Computed values

[r²SCAN+rVV10] wurtzite AlN with Zn on 2.08% of the cation sites and O on 2.08% of the anion sites, stress-free, one quasi-random Al47ZnN47O cell, single domain (remark: this method missed its lab check): piezoelectric coefficient d33 = 5.1 pm/V, piezoelectric coefficient d31 = -2.1 pm/V, piezoelectric coefficient d15 = -2.6 pm/V, d33,f of a substrate-clamped film along the c axis = 3.93 pm/V
[r²SCAN molecular dynamics] bare Pt(111) slab, one impact of a neutral 14.3 eV Xe atom, 45° off-normal incidence, aimed along a line 1.40 Å from one top-layer Pt atom and 1.12 Å from another, substrate temperature 0 K (remark: not checked against measurements; one trajectory, not a mean): kinetic energy of the reflected xenon atom = 6.98 eV, ratio of outgoing to incoming kinetic energy for scattered xenon = 48.8 %, θ_f (scattered Xe, from normal) = 46 °, Xe scattering angle on reflection (0 = undeflected) = 89 °
[r²SCAN+rVV10 with PBEsol's Born charges and ε∞] (Dy + Ta)-doped rutile TiO2 (8-f.u. cell, Ti sites substituted with 1 Dy and 1 Ta), lowest-energy config. found, zero-stress cell, s.g. Cm, ideal-rutile axes a ≤ b, monodomain, const. strain, 0 K (remark: this method missed its lab check; a very soft mode makes the permittivity uncertain along one axis; the cell is polar, so this may be a frozen ferroelectric's response; undoped rutile TiO2 comes out much too soft): average total (electronic + ionic) dielectric constant = 186, zero-frequency relative permittivity along a = 230, total (electronic + ionic) dielectric constant along b = 230, static dielectric constant along c = 99.7
[B3LYP-D4/C-PCM] second transition state in the aqueous cleavage of the Si-O bond of SiH3-OSiH3 (a cluster model of hydrogen silsesquioxane) by HF2⁻, 3 further explicit waters, etchant at 1 mol/L, associative path; at this point: Si-O breaks and 2 H transfers: internuclear distance of the scissile Si–O bond to the leaving group = 2.096 Å, imag. freq. (abs. value) = 687 cm^-1
[PBE0-D3(BJ)/SMD//B3LYP-D4] Si–Si bond rupture on H₂O attack in aqueous medium (silicon represented by the cluster SiH(SiH3)2–SiH3), model with 3 extra explicit waters, reacting directly in pure water without forming an adduct (remark: this method missed its lab check; the change with temperature is unreliable): per-bond log10 TST rate (rate in s⁻¹) in water alone at T = 80 °C = -8.6, per-bond log10 TST rate (rate in s⁻¹) in water alone at T = 160 °C = -5.9
[ωB97M-V//ωB97X-D3(BJ)] gas-phase bond fission of MoO2 yielding MoO + O (remark: not checked against measurements): bond dissociation energy (BDE) at 0 K = 6.25 eV
[B3LYP-D4/C-PCM] the third transition state in the aqueous cleavage of the Si-N bond of Si(OH)3-NH2 (a cluster model of silicon nitride) by F⁻, 3 further explicit waters, etchant at 1 mol/L, associative path; at this point: H transfer: internuclear distance of the scissile Si–N bond to the leaving group = 2.002 Å, imag. freq. (abs. value) = 759 cm^-1
[DFT (r2SCAN)] InGaZnO4 in a low-density amorphous state at 5.24 g/cm³, O atom (bonded to 1 In and 2 Ga at 1.84 to 2.14 Å), undefected host, quenched structure no. 7 (remark: such values missed their lab check; a learned potential made the glass): C_Q (e²qQ/h) of ¹⁷O = 5.22 MHz, electric field gradient asymmetry parameter = 0.61
[hybrid DFT (HSE06)] orthorhombic CuS (Cmcm), structure optimized with r2SCAN, axes chosen so that c > b > a: ρλ along the a axis at constant λ = 15.5 ×10⁻¹⁶ Ω m², resistivity–mean free path product for transport along b, constant-λ approximation = 15.7 ×10⁻¹⁶ Ω m², ρλ along the c axis at constant λ = 125 ×10⁻¹⁶ Ω m², ρλ product (constant mean free path, from the direction-averaged conductivity) = 22.0 ×10⁻¹⁶ Ω m²
[rev-vdW-DF2] AlN(0001) surface with 75% of the surface Al sites terminated by OH and 25% by H2O, band of the O-H stretch of hydrogen-bonded OH2 bonded to Al (the 6th highest in wavenumber of 6 such; one mode per cell), cell area 1.0 nm² (remark: not checked against measurements; the slab has an unscreened polarization field): infrared band strength per cell for out-of-plane polarisation = 2.1 km/mol
[DFT (LDA)] tetragonal (P42/nmc) ZrO2 with Ge on 3.12% of the cation sites and uncompensated vacancies on 3.12% of the O sites, stress-free, one quasi-random Zr31GeO62 cell (remark: not checked against measurements): shortest pseudocubic lattice parameter = 5.033 Å, second-longest pseudocubic lattice parameter = 5.034 Å, largest of the three pseudocubic cell lengths = 5.093 Å
[rev-vdW-DF2//r²SCAN+rVV10] a-Si3N4 with 4.3 NH2/nm² and 4.3 NH/nm², HfCl4 adsorbed on a full inhibitor layer of butylamine (bound by BuNH2 → C4H11N*; 1.7 per nm²), less one molecule per cell,, 1.16 nm² supercell (remark: not checked against measurements; one patch of a glass that a learned potential made; the slab has a lower form): non-dissociative adsorption energy (negative if bound) = -2.43 eV
[TASK on r²SCAN geometries] 4H-SiC (P63mc) with Ga on 0.781% of the Si sites (3.8×10²⁰ cm⁻³), periodic array of neutral dopants, site beside 4 C (hexagonal), at the undoped r2SCAN lattice, site symmetry 3m, no spin-orbit coupling (remark: not checked against measurements; another form is close in energy, and other methods may prefer it; the mass is rough, as the band is strongly mixed): band velocity at the Fermi surface normalized to the undoped band's (corrected for the dopant array's band folding) = 0.97
[DFT (r2SCAN)] Te-doped GaN (P63mc, 2.08% of N sites substituted, 9.2×10²⁰ cm⁻³), periodic arrangement of neutral dopant atoms, cell size and shape as in the undoped r2SCAN bulk (remark: not checked against measurements): Δ_SOC(E_F − E_C) for the undoped host with rigid bands at the same electron concentration n = 0.000 eV
[RPBE//rev-vdW-DF2] the reaction Sc(N(CH3)2)* → Sc(CH3NCH2)* + H* on Al/Sc-terminated Al3Sc(111) (remark: this method puts whole depositions too far uphill): ΔE_r (each adsorbed species calculated separately) = 0.17 eV
[optB88-vdW//rev-vdW-DF2] H-transfer step from adsorbed NH2N to the Ir(111) surface, NH2N* → NHN* + H* (remark: the same calculation in rev-vdW-DF2 missed its lab check): E_TS − E_IS, with the adsorbed reactant as initial state = 1.02 eV